Simulation summary

- K2Li3Br5 (C2/m), (010) surface, 8.4 Å film: SCAN+rVV10 electron affinity 1.64 eV
- Rb2PdO2 (Cmc21): HSE formation energy -0.97 eV per atom
- SO3 (P21/c), P substituting for O (site 2 of 3), 1 in 24: HSE06+D3(BJ) calculated widest gap near the Fermi level 2.494 eV, calculated gap between filled and empty levels 2.494 eV, net spin moment of the cell 1 μB, largest spin moment on one atom 0.430 μB
- tetragonal TiTa5Pt2 intermetallic (No. 115): HSE density of states within about 0.4 eV of the Fermi level 0.610 states/eV per atom
- Co4Fe4Pd3PtNi4 (C2/m): r²SCAN density of states within about 0.4 eV of the Fermi level 0.641 states/eV per atom, spin polarisation near the Fermi level -60.57 %, largest spin moment on one atom 3.193 μB, energy of mixing from CoFePdNi and CoFePtNi in the P2/m structure -1.218 meV/atom
- Fe2CoNi (Pmmm): EAM (force field) lowest optical phonon at the zone centre (negative if imaginary) 84.21 cm⁻¹
- monoclinic BaAgAuSnSe4 (No. 5), neutral tin vacancy defect (v(Sn)), 32 atoms per supercell: r2SCAN+rVV10 (remark: doubtful: the moment doesn't fit the electron count, so bands are partly filled on this k-mesh) net spin moment of the cell 0.750 μB, largest spin moment on one atom 0.240 μB
- hexagonal Zr5Pb3 intermetallic (No. 193), lead-site magnesium (Mg(Pb)), 1 of 12 replaced: MACE-MPA-0 (machine-learned potential) substitution energy 1.14 eV